Computed values

Hf2TiCrN4 (Pmm2), +1.6% biaxial strain in the (100) plane by HSE06 → largest local magnetic moment (spin contribution) 3.106 μ_B
tetragonal Y2NiGa (P4/mmm) by MACE-MPA-0 (machine-learned potential) → polycrystalline shear modulus in the Voigt-Reuss-Hill approximation 34.91 GPa, Young's modulus E in the Hill approximation 89.69 GPa, elastic stiffness coefficient c11 112.6 GPa, elastic stiffness coefficient c12 43.01 GPa, elastic stiffness coefficient c13 52.24 GPa, elastic stiffness coefficient c33 104.8 GPa
monoclinic Co2Pt3Ni2 (Cm) by r2SCAN → mean distance d_avg of the 12 nearest atoms from the Co site 2.636 angstrom
tetragonal AgRu (P4/mmm) by WC (remark: doubtful) → largest local magnetic moment (spin contribution) 0.000 μ_B